Simulation summary

We ran DFT-PBE on P substituting for O (site 2 of 3) in thortveitite-type Mg2As2O7 (C2/m) (7.14% P) and found that its calculated max. energy gap near E$_F$ is 0.739 eV and its calculated ε(lowest unoccupied) − ε(highest occupied) is 0.308 eV.